DFT results

CH₃N(CH)CH₂CN(CH)CH₃/Co(0001) adsorption system; optB88-vdW//rev-vdW-DF2 (remark: the same calculation in rev-vdW-DF2 missed its lab check); formation energy w.r.t. CH₄(g) + NH₃(g) + H₂(g): 6.77 eV